[HSE06] orthorhombic SrBi2Ta2O9 (Cmc21), Sb_Sr (remark: this charge state isn't settled): d_min(Sb–O), q = +3 = 1.97 Å, Sb off-site displacement, q = +3 = 0.66 Å, d_min(Sb–O), q = +1 = 2.04 Å, Sb off-site displacement, q = +1 = 0.54 Å
[r2SCAN] ZnInGaO4 (R3m), Sb_In: d_min(Sb–O), q = +2 = 2.02 Å, Sb off-site displacement, q = +2 = 0.01 Å